Within PBEsol on HSE06 geometries, C on O's site in alpha-Al2O3 (space group R-3c) (charge -1, spin 1/2, about C2 symmetry) is found to have a total net spin on aluminum atoms of 0.11 electrons, a total net spin on carbon atoms of 0.70 electrons and a total net spin on oxygen atoms of 0.19 electrons.